interstitial H near the interface of non-crystalline SiO₂ on β-Ga₂O₃(2̄01) (5.2 Å into the β-Ga2O3 from interface 2, bonded to 1 O at charge +1, bonded to 2 Ga at charge -1) was studied in HISS (remark: one site in one model; one charge is only metastable; the H stays a proton, with its electrons on the stack's own atoms; the same calculation in HSE06 missed its lab check), where its (+1/0) charge-state transition level above the valence-band edge of β-Ga₂O₃ equals 5.54 eV.